First-principles data

We ran r²SCAN on Mn3TiSe6 in R3 and found that its product of resistivity and electron mean free path along the least favourable axis is 54.6 ×10⁻¹⁶ Ω m² and its current spin polarization is 100 %.
We ran r²SCAN on LaRhPdGe2 in P4/nmm and found that its product of resistivity and electron mean free path along the least favourable axis is 28.9 ×10⁻¹⁶ Ω m².